| Crystal | System | Functional | Remark | Carbon-gallium distance in the transition-state geometry, for the bond that forms [Å] | Aluminum-fluorine distance in the transition-state geometry, for the bond that forms [Å] | Al-C separation at the saddle point (bond broken in the reaction) [Å] | Lower bound on the imaginary frequency of the transition state [cm-1] |
|---|---|---|---|---|---|---|---|
| fluorinated β-Ga2O3(010) with 11.6 F/nm² | ligand transfer F* + AlCl(CH3)2 → CH3* + AlFCl(CH3), which hands CH3 to a top Ga atom (originally bonded to 3 F and 2 O; already with 1 CH3 in place of as many F), in-plane supercell area: 1.37 nm2 | r2SCAN+rVV10 | the surface is metastable, as it has a lower form | 2.04 | 1.75 | 2.37 | 60 |